Calculated properties

vdW-DF gives La2V2B3 (C2/m) a D(E) averaged from about 0.2 eV below to about 0.2 eV above E_F of 0.583 states/eV per atom.

DFT-LDA gives PbFBr (P4/nmm) a calculated minimum vertical band gap of 2.318 eV.